Simulation summary

Q: What does hybrid DFT (HSE06) give for Cd2Hg4S3Se3 [Cm]?
A: The theoretical largest energy gap near the Fermi level is 0.568 eV and the theoretical HOMO-LUMO energy gap ΔEHL is 0.568 eV.